| Crystal | Symmetry | Theory | Result |
|---|---|---|---|
| Ir7Ce2 | R-3m | r2SCAN | second-order elastic constant C11 365 GPa; second-order elastic constant C12 193 GPa; second-order elastic constant C13 144 GPa; second-order elastic constant C33 417 GPa; second-order elastic constant C44 70.2 GPa; second-order elastic constant C14 17.4 GPa |
| Ru4BiY3O14 | R-3m | r2SCAN | second-order elastic constant C11 327 GPa; second-order elastic constant C12 136 GPa; second-order elastic constant C13 140 GPa; second-order elastic constant C33 323 GPa; second-order elastic constant C44 88.3 GPa; second-order elastic constant C14 -2.9 GPa |
| Rb3BS3 | P2_1/c | r²SCAN+rVV10 | second-order elastic constant C44 10.0 GPa; second-order elastic constant C55 9.5 GPa; second-order elastic constant C66 9.2 GPa; second-order elastic constant C15 3.2 GPa; second-order elastic constant C25 6.3 GPa; second-order elastic constant C35 -2.0 GPa |
| Sc4RuRh3 | Pmmm | r2SCAN | second-order elastic constant C11 266 GPa; second-order elastic constant C12 93.3 GPa; second-order elastic constant C13 94.2 GPa; second-order elastic constant C22 239 GPa; second-order elastic constant C23 123 GPa; second-order elastic constant C33 239 GPa |
| Ba3ThSe7 | Imm2 | r²SCAN+rVV10 | second-order elastic constant C44 20.9 GPa; second-order elastic constant C55 19.1 GPa; second-order elastic constant C66 16.2 GPa |
| GaMoRu2 | P4/mmm | r2SCAN | second-order elastic constant C11 377 GPa; second-order elastic constant C12 189 GPa; second-order elastic constant C13 226 GPa; second-order elastic constant C33 354 GPa; second-order elastic constant C44 155 GPa; second-order elastic constant C66 157 GPa |
| ZrSc2Ba3O9 | P-3m1 | r2SCAN | second-order elastic constant C11 225 GPa; second-order elastic constant C12 86.5 GPa; second-order elastic constant C13 98.0 GPa; second-order elastic constant C33 212 GPa; second-order elastic constant C44 78.7 GPa; second-order elastic constant C14 -15.2 GPa |
| MnLaGeO5 | P-1 | r²SCAN+U | second-order elastic constant C44 43.3 GPa; second-order elastic constant C55 63.1 GPa; second-order elastic constant C66 56.6 GPa; second-order elastic constant C14 6.5 GPa; second-order elastic constant C15 -2.4 GPa; second-order elastic constant C16 -23.1 GPa |
| Sr3Sn4Bi | I4/mcm | r2SCAN | second-order elastic constant C11 66.8 GPa; second-order elastic constant C12 26.7 GPa; second-order elastic constant C13 12.3 GPa; second-order elastic constant C33 64.8 GPa; second-order elastic constant C44 4.1 GPa; second-order elastic constant C66 28.5 GPa |
| InZn5Pt6 | Immm | r2SCAN | second-order elastic constant C11 268 GPa; second-order elastic constant C12 157 GPa; second-order elastic constant C13 161 GPa; second-order elastic constant C22 247 GPa; second-order elastic constant C23 149 GPa; second-order elastic constant C33 264 GPa |
| Gd3La13O24 | P1 | r2SCAN | second-order elastic constant C45 8.6 GPa; second-order elastic constant C46 0.9 GPa; second-order elastic constant C56 0.4 GPa |
| Ta2FeCa2O8 | C2/c | r²SCAN+U | second-order elastic constant C46 1.9 GPa |
| Ag6Sr2Ba | P6/mmm | r2SCAN | second-order elastic constant C11 78.2 GPa; second-order elastic constant C12 46.4 GPa; second-order elastic constant C13 25.0 GPa; second-order elastic constant C33 42.3 GPa; second-order elastic constant C44 18.6 GPa |
| Hf3NiAl2C | Fd-3m | r2SCAN | second-order elastic constant C11 318 GPa; second-order elastic constant C12 90.4 GPa; second-order elastic constant C44 122 GPa |
| ZnCuRu2Y4 | R-3m | r2SCAN | second-order elastic constant C11 144 GPa; second-order elastic constant C12 71.5 GPa; second-order elastic constant C13 69.3 GPa; second-order elastic constant C33 146 GPa; second-order elastic constant C44 35.8 GPa; second-order elastic constant C14 -1.8 GPa |
| Ni3Sb2Se2 | C2/m | r2SCAN | second-order elastic constant C46 1.1 GPa |